Computed values

At the r2SCAN+D3(BJ)-ATM level, neutral Cu on the Al site in ScCu$_9$Al$_2$ (No. 12) (36 atoms/cell) shows a DOS within ~0.4 eV of E$_F$ of 0.446 states/eV per atom. At the GFN1-xTB (tight binding) level, Si$_4$CSnGe$_2$ (No. 8) (remark: doubtful: it relaxed to a cell whose proportions differ from the given one's by over 8%) shows a Si$_4$CGe$_3$–Si$_4$CSn$_3$ mixing energy (Cm endmembers as reference) of 46.37 meV per atom. At the DFT-PBEsol level, the (11$\bar{2}$0) surface plane of Co$_2$NiCu (No. 156) (4.9 Å thick film) shows an average nearest-neighbour interatomic distance of 2.372 Å, an extent of the slab's atomic coordinates along the surface normal of 3.640 Å and a minimum interatomic distance of 2.342 Å. According to DFT-PBEsol, Ca-site Gd in scheelite-type CaMoO$_4$ (No. 88) (1 of 4 replaced) has a total spin moment m$_s$ of the cell of 7.997 Bohr magnetons and a largest local magnetic moment (spin contribution) of 6.836 Bohr magnetons.